Simulation summary

Q: What does r2SCAN give for ordered Mg0.25Cd0.25Hg0.5Te (P3m1)?
A: The lowest q = 0 optical phonon frequency ν_opt (minus sign if imaginary) is 17.57 1/cm, the mean phonon thermal conductivity κph at a temperature of 300 K is 1.239 W/(m·K), the 300 K lattice thermal conductivity (LTC) transverse to the c axis is 1.430 W/(m·K), the lattice thermal conductivity parallel to c (300 K) is 0.857 W/(m·K) and the isotropic average of the lattice thermal conductivity tensor at 300 K in the absence of isotopic disorder is 1.251 W/(m·K).

Q: What does MACE-MPA-0 (machine-learned potential) give for magnesium tantalum oxide (Mg5TaO6) (C2/m)?
A: The lowest q = 0 optical phonon frequency ν_opt (minus sign if imaginary) is 84.08 1/cm.